First-principles data

formula; functional; remark; log10 of the desorption rate constant in s⁻¹ (200 °C); log10 of the desorption rate constant in s⁻¹ (300 °C); log10 of the desorption rate constant in s⁻¹ (400 °C)
Al(CH3)3 on Rh(211); detailed balance with unit sticking on r²SCAN+rVV10//rev-vdW-DF2; "the same calculation in rev-vdW-DF2 missed its lab check on binding energies; some starts fell apart, so it may be short-lived; the slab's lower magnetic state isn't used"; -11.2; -6.0; -2.4
TiBr4 adsorbate on a Si/Ti-terminated (131) slab of C54-type TiSi2 (bulk axes a < b < c); detailed balance with unit sticking on optB88-vdW//rev-vdW-DF2; "the same calculation in rev-vdW-DF2 missed its lab check on binding energies; some starts fell apart, so it may be short-lived"; -19.2; -12.9; -8.4
N(CH3)3 adsorbed on Al/Co-terminated CoAl(110); detailed balance with unit sticking on r²SCAN+rVV10//rev-vdW-DF2; "the same calculation in rev-vdW-DF2 missed its lab check on binding energies; the slab's lower magnetic state isn't used"; 7.2; 8.8; 9.9
WOBr2 on W(110); detailed balance with unit sticking on optB88-vdW//rev-vdW-DF2; "the same calculation in rev-vdW-DF2 missed its lab check on binding energies; some starts fell apart, so it may be short-lived"; -36.2; -26.6; -19.9
cyclo[CH2CH2CH2CH2CH2] adsorbed on Mo/N-terminated β-Mo2N(001); detailed balance with unit sticking on optB88-vdW//rev-vdW-DF2; the same calculation in rev-vdW-DF2 missed its lab check on binding energies; 8.6; 9.8; 10.7
AlCl3 adsorbed on Al-terminated RuAl(100); detailed balance with unit sticking on optB88-vdW//rev-vdW-DF2; the same calculation in rev-vdW-DF2 missed its lab check on binding energies; -9.6; -5.0; -1.8
H2O adsorbed on Mo/Si-terminated tetragonal MoSi2(110); detailed balance with unit sticking on r²SCAN+rVV10//rev-vdW-DF2; the same calculation in rev-vdW-DF2 missed its lab check on binding energies; 7.2; 8.5; 9.4
CH3NCH2 adsorbed on Hf/N-terminated HfN(100); detailed balance with unit sticking on optB88-vdW//rev-vdW-DF2; "the same calculation in rev-vdW-DF2 missed its lab check on binding energies; the program warned about an electronic state"; -5.5; -1.6; 1.1